DFT results

We ran r2SCAN on cubic perovskite ZrBaO₃ ((110) biaxial strain, ε = -3%) and found that its orientationally averaged effective hole mass (harmonic average) is 1.276 m_e, its strain energy per atom is 29.40 meV per atom and its average in-plane stress (tensile positive) is -11.10 GPa.
We ran PBEsol on SnCdCs₂TeSe₃ in Cmc2₁ and found that its orientationally averaged effective hole mass (harmonic average) is 0.537 m_e and its E − E(Cm ordering) is -5.009 meV per atom.
We ran LDA on La2CI2 in P-3m1 (remark: doubtful: the gap is so narrow that the bands may be inverted) and found that its orientationally averaged effective hole mass (harmonic average) is 1.572 m_e.
We ran r2SCAN on Na₆AsPS₈ in Pm (+2% [001] uniaxial strain, lateral dimensions fixed) (remark: doubtful) and found that its orientationally averaged effective hole mass (harmonic average) is 4.912 m_e.
When Pb3Ge5Se2Te6 in Cm (+1% uniaxial strain along [100]) is calculated with r2SCAN (remark: doubtful), the orientationally averaged effective hole mass (harmonic average) is 0.299 m_e.
When HfSc₂BaO₆ in P4/mmm (using the BaAl₂HfO₆ cell parameters) is calculated with mBJ (remark: doubtful), the orientationally averaged effective hole mass (harmonic average) is 1.074 m_e.
We ran WC on YGaN2 in R-3m and found that its orientationally averaged effective hole mass (harmonic average) is 0.672 m_e.
When CH₆N₄O₄ in P2₁/c (at 8 GPa) is calculated with r2SCAN+D4, the orientationally averaged effective hole mass (harmonic average) is 2.138 m_e.